First-principles data

- α-cristobalite SiO2(101) with 4.9 single silanols per nm², band of the symmetric C-H stretch of CH3 bonded to Si (3 modes per cell) at the reacting site before the step O-SiMe3* + Si2Cl6 → O-Si(SiCl3)Cl2* + SiMe3Cl (earlier: SiMe3(NMe2) binds at O-H and loses NMe2 as HNMe2; SiCl3 = trichlorosilyl), 1.6 nm² cell: DFT (PBEsol) (remark: not checked against measurements) out-of-plane IR intensity per cell 1.6 km/mol